Calculated properties

non-crystalline S-Sb-Ge-Si (29 at.% Sb, 28 at.% Ge and 6 at.% Si, balance S) was studied in r2SCAN+rVV10 (remark: a learned potential made the glass; this method failed its lab check; its conductivities tend to be low), where its Allen-Feldman thermal conductivity at 100 K equals 0.150 W/(m·K), its Allen-Feldman thermal conductivity at 150 K equals 0.161 W/(m·K), its Allen-Feldman thermal conductivity at 200 K equals 0.166 W/(m·K), its Allen-Feldman thermal conductivity at 250 K equals 0.169 W/(m·K), its Allen-Feldman thermal conductivity at 400 K equals 0.172 W/(m·K) and its Allen-Feldman thermal conductivity at 500 K equals 0.172 W/(m·K).
non-crystalline Ge-Se-As (34 at.% Se and 25 at.% As, balance Ge) was studied in r2SCAN+rVV10 (remark: a learned potential made the glass; this method failed its lab check; its conductivities tend to be low), where its Allen-Feldman thermal conductivity at 100 K equals 0.181 W/(m·K), its Allen-Feldman thermal conductivity at 150 K equals 0.196 W/(m·K), its Allen-Feldman thermal conductivity at 200 K equals 0.202 W/(m·K), its Allen-Feldman thermal conductivity at 250 K equals 0.205 W/(m·K), its Allen-Feldman thermal conductivity at 400 K equals 0.208 W/(m·K) and its Allen-Feldman thermal conductivity at 500 K equals 0.209 W/(m·K).
non-crystalline zirconium titanium hafnium oxide (Zr0.67Ti0.21Hf0.12O2) was studied in r2SCAN+rVV10 (remark: a learned potential made the glass; this method failed its lab check; its conductivities tend to be low), where its Allen-Feldman thermal conductivity at 100 K equals 0.472 W/(m·K), its Allen-Feldman thermal conductivity at 150 K equals 0.684 W/(m·K), its Allen-Feldman thermal conductivity at 200 K equals 0.838 W/(m·K), its Allen-Feldman thermal conductivity at 250 K equals 0.948 W/(m·K), its Allen-Feldman thermal conductivity at 400 K equals 1.12 W/(m·K) and its Allen-Feldman thermal conductivity at 500 K equals 1.17 W/(m·K).
non-crystalline SiZrON (32.9 at.% Si, 6.3 at.% Zr, 26.2 at.% O and 34.7 at.% N) was studied in r2SCAN+rVV10 (remark: a learned potential made the glass; this method failed its lab check; its conductivities tend to be low), where its Allen-Feldman thermal conductivity at 100 K equals 0.417 W/(m·K), its Allen-Feldman thermal conductivity at 150 K equals 0.629 W/(m·K), its Allen-Feldman thermal conductivity at 200 K equals 0.789 W/(m·K), its Allen-Feldman thermal conductivity at 250 K equals 0.909 W/(m·K), its Allen-Feldman thermal conductivity at 400 K equals 1.13 W/(m·K) and its Allen-Feldman thermal conductivity at 500 K equals 1.20 W/(m·K).
non-crystalline silicon calcium boron aluminum oxide (Ca/(Si+Ca+B+Al) = 0.25, B/(Si+Ca+B+Al) = 0.19, Al/(Si+Ca+B+Al) = 0.15) was studied in r2SCAN+rVV10 (remark: a learned potential made the glass; this method failed its lab check; its conductivities tend to be low), where its Allen-Feldman thermal conductivity at 100 K equals 0.436 W/(m·K), its Allen-Feldman thermal conductivity at 150 K equals 0.586 W/(m·K), its Allen-Feldman thermal conductivity at 200 K equals 0.685 W/(m·K), its Allen-Feldman thermal conductivity at 250 K equals 0.755 W/(m·K), its Allen-Feldman thermal conductivity at 400 K equals 0.875 W/(m·K) and its Allen-Feldman thermal conductivity at 500 K equals 0.917 W/(m·K).
Within r2SCAN+rVV10, non-crystalline Si0.221B0.324N0.456:H (32 at.% H, 2.492 g/cc) (remark: a learned potential made the glass; this method failed its lab check; its conductivities tend to be low) is found to have an Allen-Feldman thermal conductivity at 100 K of 0.399 W/(m·K), an Allen-Feldman thermal conductivity at 150 K of 0.638 W/(m·K), an Allen-Feldman thermal conductivity at 200 K of 0.835 W/(m·K), an Allen-Feldman thermal conductivity at 250 K of 0.994 W/(m·K), an Allen-Feldman thermal conductivity at 400 K of 1.31 W/(m·K) and an Allen-Feldman thermal conductivity at 500 K of 1.43 W/(m·K).
Within r2SCAN+rVV10, amorphous Si47N43O10 at 2.589 g/cm³ (remark: a learned potential made the glass; this method failed its lab check; its conductivities tend to be low) is found to have an Allen-Feldman thermal conductivity at 100 K of 0.424 W/(m·K), an Allen-Feldman thermal conductivity at 150 K of 0.663 W/(m·K), an Allen-Feldman thermal conductivity at 200 K of 0.841 W/(m·K), an Allen-Feldman thermal conductivity at 250 K of 0.970 W/(m·K), an Allen-Feldman thermal conductivity at 400 K of 1.19 W/(m·K) and an Allen-Feldman thermal conductivity at 500 K of 1.26 W/(m·K).
Within r2SCAN+rVV10, amorphous La61Y39 oxide (remark: a learned potential made the glass; this method failed its lab check; its conductivities tend to be low) is found to have an Allen-Feldman thermal conductivity at 100 K of 0.435 W/(m·K), an Allen-Feldman thermal conductivity at 150 K of 0.569 W/(m·K), an Allen-Feldman thermal conductivity at 200 K of 0.652 W/(m·K), an Allen-Feldman thermal conductivity at 250 K of 0.704 W/(m·K), an Allen-Feldman thermal conductivity at 400 K of 0.777 W/(m·K) and an Allen-Feldman thermal conductivity at 500 K of 0.797 W/(m·K).
Within r2SCAN+rVV10, amorphous Ge23Sb11Se42S24 (remark: a learned potential made the glass; this method failed its lab check; its conductivities tend to be low) is found to have an Allen-Feldman thermal conductivity at 600 K of 0.152 W/(m·K).
Within r2SCAN+rVV10, non-crystalline Te-Sb-Se-Ge (30 at.% Sb, 19 at.% Se and 17 at.% Ge, balance Te) (remark: a learned potential made the glass; this method failed its lab check; its conductivities tend to be low) is found to have an Allen-Feldman thermal conductivity at 600 K of 0.166 W/(m·K).
Within r2SCAN+rVV10, non-crystalline Se-Te-Ge (40 at.% Te and 15 at.% Ge, balance Se) (remark: a learned potential made the glass; this method failed its lab check; its conductivities tend to be low) is found to have an Allen-Feldman thermal conductivity at 100 K of 0.120 W/(m·K), an Allen-Feldman thermal conductivity at 150 K of 0.125 W/(m·K), an Allen-Feldman thermal conductivity at 200 K of 0.126 W/(m·K), an Allen-Feldman thermal conductivity at 250 K of 0.127 W/(m·K), an Allen-Feldman thermal conductivity at 400 K of 0.128 W/(m·K) and an Allen-Feldman thermal conductivity at 500 K of 0.129 W/(m·K).
amorphous As27Ge18Se55 was studied in r2SCAN+rVV10 (remark: a learned potential made the glass; this method failed its lab check; its conductivities tend to be low), where its Allen-Feldman thermal conductivity at 100 K equals 0.129 W/(m·K), its Allen-Feldman thermal conductivity at 150 K equals 0.138 W/(m·K), its Allen-Feldman thermal conductivity at 200 K equals 0.142 W/(m·K), its Allen-Feldman thermal conductivity at 250 K equals 0.144 W/(m·K), its Allen-Feldman thermal conductivity at 400 K equals 0.146 W/(m·K) and its Allen-Feldman thermal conductivity at 500 K equals 0.147 W/(m·K).
non-crystalline SiN0.786 (2.608 g/cc) was studied in r2SCAN+rVV10 (remark: a learned potential made the glass; this method failed its lab check; its conductivities tend to be low), where its Allen-Feldman thermal conductivity at 100 K equals 0.443 W/(m·K), its Allen-Feldman thermal conductivity at 150 K equals 0.669 W/(m·K), its Allen-Feldman thermal conductivity at 200 K equals 0.827 W/(m·K), its Allen-Feldman thermal conductivity at 250 K equals 0.936 W/(m·K), its Allen-Feldman thermal conductivity at 400 K equals 1.11 W/(m·K) and its Allen-Feldman thermal conductivity at 500 K equals 1.16 W/(m·K).
Within r2SCAN+rVV10, amorphous As40S50Se10 (remark: a learned potential made the glass; this method failed its lab check; its conductivities tend to be low) is found to have an Allen-Feldman thermal conductivity at 100 K of 0.148 W/(m·K), an Allen-Feldman thermal conductivity at 150 K of 0.163 W/(m·K), an Allen-Feldman thermal conductivity at 200 K of 0.171 W/(m·K), an Allen-Feldman thermal conductivity at 250 K of 0.175 W/(m·K), an Allen-Feldman thermal conductivity at 400 K of 0.181 W/(m·K) and an Allen-Feldman thermal conductivity at 500 K of 0.182 W/(m·K).
Within r2SCAN+rVV10, non-crystalline tantalum titanium oxide (Ti/(Ta+Ti) = 0.43) (remark: a learned potential made the glass; this method failed its lab check; its conductivities tend to be low) is found to have an Allen-Feldman thermal conductivity at 100 K of 0.388 W/(m·K), an Allen-Feldman thermal conductivity at 150 K of 0.542 W/(m·K), an Allen-Feldman thermal conductivity at 200 K of 0.655 W/(m·K), an Allen-Feldman thermal conductivity at 250 K of 0.738 W/(m·K), an Allen-Feldman thermal conductivity at 400 K of 0.881 W/(m·K) and an Allen-Feldman thermal conductivity at 500 K of 0.928 W/(m·K).
non-crystalline HfScAlON (27.1 at.% Hf, 11.3 at.% Sc, 2 at.% Al, 29.7 at.% O and 29.7 at.% N) was studied in r2SCAN+rVV10 (remark: a learned potential made the glass; this method failed its lab check; its conductivities tend to be low), where its Allen-Feldman thermal conductivity at 600 K equals 0.940 W/(m·K).
amorphous As22Si16Se62 was studied in r2SCAN+rVV10 (remark: a learned potential made the glass; this method failed its lab check; its conductivities tend to be low), where its Allen-Feldman thermal conductivity at 100 K equals 0.123 W/(m·K), its Allen-Feldman thermal conductivity at 150 K equals 0.132 W/(m·K), its Allen-Feldman thermal conductivity at 200 K equals 0.136 W/(m·K), its Allen-Feldman thermal conductivity at 250 K equals 0.138 W/(m·K), its Allen-Feldman thermal conductivity at 400 K equals 0.142 W/(m·K) and its Allen-Feldman thermal conductivity at 500 K equals 0.142 W/(m·K).
Within r2SCAN+rVV10, non-crystalline Te-Si-Ge (33 at.% Si and 32 at.% Ge, balance Te) (remark: a learned potential made the glass; this method failed its lab check; its conductivities tend to be low) is found to have an Allen-Feldman thermal conductivity at 100 K of 0.153 W/(m·K), an Allen-Feldman thermal conductivity at 150 K of 0.166 W/(m·K), an Allen-Feldman thermal conductivity at 200 K of 0.172 W/(m·K), an Allen-Feldman thermal conductivity at 250 K of 0.175 W/(m·K), an Allen-Feldman thermal conductivity at 400 K of 0.178 W/(m·K) and an Allen-Feldman thermal conductivity at 500 K of 0.179 W/(m·K).
non-crystalline gallium zinc oxide (Zn/(Ga+Zn) = 0.35) was studied in r2SCAN+rVV10 (remark: a learned potential made the glass; this method failed its lab check; its conductivities tend to be low), where its Allen-Feldman thermal conductivity at 100 K equals 0.488 W/(m·K), its Allen-Feldman thermal conductivity at 150 K equals 0.632 W/(m·K), its Allen-Feldman thermal conductivity at 200 K equals 0.725 W/(m·K), its Allen-Feldman thermal conductivity at 250 K equals 0.788 W/(m·K), its Allen-Feldman thermal conductivity at 400 K equals 0.887 W/(m·K) and its Allen-Feldman thermal conductivity at 500 K equals 0.917 W/(m·K).
Within r2SCAN+rVV10, non-crystalline Se-Ge-Te (11 at.% Ge and 8 at.% Te, balance Se) (remark: a learned potential made the glass; this method failed its lab check; its conductivities tend to be low) is found to have an Allen-Feldman thermal conductivity at 100 K of 0.122 W/(m·K), an Allen-Feldman thermal conductivity at 150 K of 0.127 W/(m·K), an Allen-Feldman thermal conductivity at 200 K of 0.130 W/(m·K), an Allen-Feldman thermal conductivity at 250 K of 0.131 W/(m·K), an Allen-Feldman thermal conductivity at 400 K of 0.132 W/(m·K) and an Allen-Feldman thermal conductivity at 500 K of 0.132 W/(m·K).
Within r2SCAN+rVV10, non-crystalline silicon barium aluminum oxide (Ba/(Si+Ba+Al) = 0.25, Al/(Si+Ba+Al) = 0.06) (remark: a learned potential made the glass; this method failed its lab check; its conductivities tend to be low) is found to have an Allen-Feldman thermal conductivity at 100 K of 0.319 W/(m·K), an Allen-Feldman thermal conductivity at 150 K of 0.424 W/(m·K), an Allen-Feldman thermal conductivity at 200 K of 0.498 W/(m·K), an Allen-Feldman thermal conductivity at 250 K of 0.553 W/(m·K), an Allen-Feldman thermal conductivity at 400 K of 0.655 W/(m·K) and an Allen-Feldman thermal conductivity at 500 K of 0.692 W/(m·K).
non-crystalline yttrium silicon boron aluminum oxide (Si/(Y+Si+B+Al) = 0.3, B/(Y+Si+B+Al) = 0.27, Al/(Y+Si+B+Al) = 0.08) was studied in r2SCAN+rVV10 (remark: a learned potential made the glass; this method failed its lab check; its conductivities tend to be low), where its Allen-Feldman thermal conductivity at 100 K equals 0.407 W/(m·K), its Allen-Feldman thermal conductivity at 150 K equals 0.545 W/(m·K), its Allen-Feldman thermal conductivity at 200 K equals 0.636 W/(m·K), its Allen-Feldman thermal conductivity at 250 K equals 0.699 W/(m·K), its Allen-Feldman thermal conductivity at 400 K equals 0.804 W/(m·K) and its Allen-Feldman thermal conductivity at 500 K equals 0.842 W/(m·K).
Within r2SCAN+rVV10, non-crystalline titanium aluminum oxide (Ti0.88Al0.12O1.94) (remark: a learned potential made the glass; this method failed its lab check; its conductivities tend to be low) is found to have an Allen-Feldman thermal conductivity at 100 K of 0.539 W/(m·K), an Allen-Feldman thermal conductivity at 150 K of 0.805 W/(m·K), an Allen-Feldman thermal conductivity at 200 K of 0.999 W/(m·K), an Allen-Feldman thermal conductivity at 250 K of 1.14 W/(m·K), an Allen-Feldman thermal conductivity at 400 K of 1.37 W/(m·K) and an Allen-Feldman thermal conductivity at 500 K of 1.44 W/(m·K).
non-crystalline Te-Se-Ge (14 at.% Se and 5 at.% Ge, balance Te) was studied in r2SCAN+rVV10 (remark: a learned potential made the glass; this method failed its lab check; its conductivities tend to be low), where its Allen-Feldman thermal conductivity at 600 K equals 0.140 W/(m·K).